compound & space group & case & functional & remark & result \\
\hline
NTa & Fm-3m & tensile axis ∥ [111], all other σ_ij = 0 & DFT-r2SCAN & in r2SCAN the structure is unstable, or nearly so, even before it's strained & ε_trans along [1-10] at ε_axial = +1% -0.4 %; ε_trans along [1-10] at ε_axial = +2.5% -1.1 %; ε_trans along [1-10] at ε_axial = +5% -2.1 %; ε_trans along [1-10] at ε_axial = +7.5% -3.0 %; ε_trans along [1-10] at ε_axial = +10% -3.9 %; ε_trans along [1-10] at ε_axial = +12.5% -4.8 % \\
freestanding AlN thin film with (0001) orientation and 7 cation layers derived from the wurtzite structure (P63mc) & - & 3 H⁺ on the negative surface balanced by as many OH⁻ on the positive surface, adsorbed in a 33 Å² (2×2) cell & r²SCAN+rVV10 & not checked against measurements & mean bond distance from N to its 4 nearest-neighbor cations at the surface the polarization points toward 1.91 Å; average Bader charge of 4-fold coordinated N on the positive polar surface -2.37 e; average bond length of NH coordinated to 3 cations on the positively polarized surface 2.01 Å; mean Bader charge of μ_3-NH on the face at the positive end of the polarization -1.57 e; average bond length of NH2 coordinated to 2 cations on the positively polarized surface 2.02 Å; mean Bader charge of μ_2-NH2 on the face at the positive end of the polarization -0.82 e \\
the aqueous cleavage of the Si-H bond of Si(OSiH3)3-H (a cluster model of silicon's native oxide) by F⁻ with NH4⁺ & - & 3 further explicit waters, etchant at 1 mol/L, its parts already together, associative path & ωB97M-V/C-PCM//B3LYP-D4 & this method missed its lab check; B3LYP-D4 and ωB97M-V disagree, so the saddle may be misplaced & Gibbs free energy barrier at 25 °C (largest rise from the reactants or any preceding minimum) 79.5 kJ/mol; log10 of the pseudo-first-order Eyring rate constant per bond in s⁻¹ at 25 °C and 1 mol/L preassociated etchant -1.1 \\
ferroelectric orthorhombic HfO2 & - & W_Hf, most stable geometry for each charge state & DFT-r2SCAN & not checked against measurements & relaxation volume ΔV_rel of the 0 charge state -2.2 Å3 \\
gas-phase dissociation Ru(CO)3(CNMe) → Ru(CO)3 + CNMe & - & CNMe: methyl isocyanide & ωB97M-V//ωB97X-D3(BJ) & not checked against measurements & D_0 1.88 eV \\
wurtzite InN & P63mc & Ge on In's site, charge +1 & DFT-PBEsol & - & nearest-neighbor Ge–N distance 1.93 Å; distance from Ge to each of its 2nd to 4th closest N neighbours 1.94 Å \\
CoCl2 + SiI3 → CoCl + SiClI3 reaction with all species adsorbed on Si-terminated CoSi2(111) & - & - & RPBE//rev-vdW-DF2 & further bonds break past the saddle & E_a relative to separately adsorbed reactants 1.06 eV \\
amorphous InGaZnO_x (In/Ga/Zn molar ratio 1/1/4) & - & In atom (bonded to 5 O at 2.10 to 2.26 Å), pristine, quenched model 4 & DFT-r2SCAN & such values missed their lab check, which had only other elements; a learned potential made the glass & C_Q(¹¹⁵In) -176 MHz; EFG asymmetry parameter η 0.86 \\
amorphous Si3N4 surface with 4.3 NH2 and 4.3 NH groups per nm² & - & C atom (bonded to 3 H and C; one of 3 alike) of intact adsorbed AlEt3, at a coverage of 0.86/nm² & HSE06 ΔSCF on r²SCAN+rVV10 geometries & its lab check passed, but had no case like this; one small patch, and a learned potential made the glass; the surface is metastable, as it has a lower form & C 1s binding energy (referenced to the vacuum level of the adsorbate-free surface, calibrated to one measured line) 288.15 eV \\
orthorhombic Cu3Ge & - & (010)-oriented top face, current lying in the (010) plane and normal to [100], single-crystalline, specularity p = 0, a axis shorter than b & r²SCAN + a Boltzmann size-effect model & not checked against measurements; its bulk resistivity comes from a calculation that missed its lab check & resistivity of a 5 nm wide square wire at 295 K 33.5 μΩ cm; resistivity of a 10 nm wide square wire at 295 K 21.2 μΩ cm; resistivity of a 20 nm wide square wire at 295 K 15.0 μΩ cm \\
W-O scission intermediate (WO3 model cluster: WO2(OH)-OWO2OH, etchant: NH3, solvent: water) & - & 3 further explicit waters, etchant at 1 mol/L, a path on which the metal first binds the new group; at this point: with the bond whole and a new group other than water on the metal & ωB97M-V/SMD//B3LYP-D4 & - & W-O WBO (bond to leaving group) 0.55; IAO charge on the central W atom 2.05 e; q_IAO(leaving O) -0.83 e; Wiberg bond order of the new W–N bond 0.30 \\
cation–anion codoped Pca2₁ ZrO2 (Nb on 12.5% of cation sites, N on 6.25% of anion sites) & - & mechanically free, single Zr28Nb4O60N4 SQS, monodomain, long axis as 1, polarization as 3, sign of P taken from the fluorite reference & DFT-HSE06 & not checked against measurements & piezoelectric tensor component d33 -1.0 pm/V; piezoelectric tensor component d31 -6.5 pm/V; piezoelectric tensor component d32 -2.9 pm/V; piezoelectric tensor component d15 -5.7 pm/V; piezoelectric tensor component d24 8.7 pm/V; thin-film piezoelectric coefficient d33,f along c, substrate-clamped -3.45 pm/V \\